Calculated properties

When substitutional hydrogen on an oxygen site, H_O, in amorphous indium gallium zinc oxide (In:Ga:Zn = 5:1:6) (average, 5 sites, each with 2 In + 2 Zn around it) is calculated with HSE06 hybrid DFT (remark: a learned potential made the glass; not checked against measurements; in r2SCAN it would probably ionise first at some sites), the minimum one-step diffusion barrier for H hopping between metal neighbors in the +1 charge state is 1.61 eV.